Crystal  Case  Functional  Remark  Result
monoclinic ZrO2(010) between TiN(001) electrodes  O on N's site (in the electrode's outer plane; nearest its centre are O at 0.0 Å, Ti at 2.1 Å and Ti at 2.2 Å) in a stack  PBEsol on r²SCAN geometries  atoms' shifts narrowly missed their lab check; one small model of the interface; the stack has a lower, rebuilt form; the stack's own moments are left out  initial-state Ti 2p XPS shift produced by the defect at a single atomic site 2.1 Å from its center 0.18 eV; defect-induced Ti 2p core-level binding energy shift (initial-state approximation, mean of 3 atoms at 2.2 Å from the defect centre) 0.05 eV; initial-state Ti 2p XPS shift produced by the defect at a single atomic site 2.3 Å from its center -0.01 eV; initial-state O 1s XPS shift produced by the defect at a single atomic site 2.8 Å from its center 0.03 eV; defect-induced initial-state N 1s binding-energy shift averaged over 2 atoms 2.9 Å from the defect center (lower-valued of 2 site types at that distance) -0.06 eV; average initial-state N 1s BE shift due to the defect for the 2 atoms in the higher-valued of 2 groups 2.9 Å from its center 0.04 eV
TiN(001)/monoclinic HfO2(010)/TiN(001) capacitor with excess oxygen (3.7 atoms/nm²)  Ti vacancy (in the electrode's outer plane; nearest its centre are Ti at 1.8 Å, O at 2.0 Å and N at 2.1 Å) in a stack  PBEsol on r²SCAN geometries  atoms' shifts narrowly missed their lab check; one small model of the interface; includes a wider rearrangement of the stack; atoms move off their sites  initial-state Ti 2p XPS shift produced by the defect at a single atomic site 2.8 Å from its center 0.14 eV; initial-state contribution to the defect-induced Ti 2p binding-energy shift ΔE_B of an individual atom 2.9 Å from the defect center (algebraically lower of 2 distinct shifts at that distance) -0.22 eV; initial-state Ti 2p BE shift due to the defect for the atom with the higher of 2 distinct values 2.9 Å from its center 0.07 eV; defect-induced Ti 2p core-level binding energy shift (initial-state approximation, mean of 2 atoms at 3.0 Å from the defect centre) 0.16 eV; initial-state contribution to the defect-induced Ti 2p binding-energy shift ΔE_B of an individual atom 3.1 Å from the defect center (algebraically lower of 2 distinct shifts at that distance) -0.05 eV; initial-state Ti 2p BE shift due to the defect for the atom with the higher of 2 distinct values 3.1 Å from its center 0.08 eV